With r2SCAN+rVV10, we obtain for CaSr2F6 (Immm) an enthalpy of formation of -4.3 eV/atom.
Calculations on Sc4SbTe4 (C2/m) with r2SCAN meta-GGA yield an enthalpy of formation of -1.4 eV/atom.